DFT results

EuRh2As2 (I4/mmm) by MACE-MPA-0 (machine-learned potential) → volume 19.9 A^3/atom
1T-hafnium diselenide by PBE+D3(BJ) → length of lattice vector a 3.715 Å, c lattice constant 6.078 Å, mass per unit volume 7.689 g/cm^3, average nearest-neighbour interatomic distance 2.666 Å, distance from hafnium to the closest atom in its first coordination shell 2.666 Å, maximum first-shell bond length around hafnium 2.666 Å; vs experiment: a = 3.733, c = 6.146 Å (C6), density 7.46 g/cm³
CuInAg (No. 107) by GGA-PBE (remark: doubtful: it includes the strain energy of another functional's geometry) → formation energy 0.04 eV per atom
VFeP₂S₆ (No. 5) by rVV10 → length of lattice vector a 5.847 Å, unit-cell parameter b 10.47 Å, c lattice constant 6.645 Å, mass per unit volume 3.077 g/cm^3, average nearest-neighbour interatomic distance 2.141 Å, ∠(a, c) of the conventional cell 106.6 °
Hf₃S₂Se₂Te₂, 2D sheet, biaxial strain ε∥ = -0.5% by GGA-PBEsol → work function 4.94 eV
HfNbO₄ (No. 115), constrained to the HfTiO₄ lattice by GGA-PBE → average nearest-neighbour interatomic distance 2.027 Å, average nearest-neighbor distance at the 4-coordinate Nb site 2.017 Å
CuAu-ordered In₀.₅Ga₀.₅Sb, +2% [110] uniaxial strain by GGA-PBE (remark: without LO-TO splitting) → top zone-centre optical mode 191 cm^-1
BeZn₃Te₄ (No. 156) by PBEsol+D3(BJ) → volume 25.4 A^3/atom
WMoS4, sheet by HSE06 → theoretical band-gap energy 2.42 eV
Ta₂CO (No. 187) by SevenNet-0 (machine-learned potential) → softest optical mode frequency at q = 0 (negative if unstable) -268.2 cm^-1
TaWC₂ (No. 123) by RPBE → electronic density of states near the Fermi level (within about 0.2 eV) 0.395 states/eV per atom, mean Fermi speed 8.450 10⁵ m/s
WMoTe4, sheet by BLYP → electron affinity 3.35 eV